Calculated properties

Within r2SCAN, a triclinic LaBN2(010) slab [P-1] (N termination above N and La2B2N) is found to have an E_surf of 1.4 J m⁻².
a monoclinic Cd2Ba2Sb3(111) slab [C2/m] (Ba termination above Cd) was studied in r²SCAN+rVV10, where its E_surf equals 0.6 J m⁻².
Within r2SCAN, a perovskite-type Rh3LaB(111) slab (a half-occupied layer of B termination above LaRh3) is found to have an E_surf of 1.9 J m⁻².
Within r²SCAN+rVV10, a cubic Sr2BaO(111) slab [Fd-3m] (a half-occupied layer of Sr termination above Ba) is found to have an E_surf of 0.4 J m⁻².
Within r2SCAN, the (101) surface of Y2Be2GeO7 [P-421m] (ending in BeO (out of BeO2) over O (out of BeO2) and YO) is found to have an E_surf of 1.8 J m⁻².
Within r2SCAN, a monoclinic scandium sesquisulfide(010) slab [C2/m] (ScS2 termination above Sc2S2) is found to have an E_surf of 0.6 J m⁻².
Within r²SCAN+rVV10, a monoclinic Zn3TeSe2(010) slab [Cc] (ZnTeSe termination above Zn) is found to have an E_surf of 0.5 J m⁻².
a trigonal CoMgSrF6(10-10) slab [P-31c] (a half-occupied layer of Sr2F4 termination above MgCo) was studied in r²SCAN+U, where its E_surf equals 0.8 J m⁻².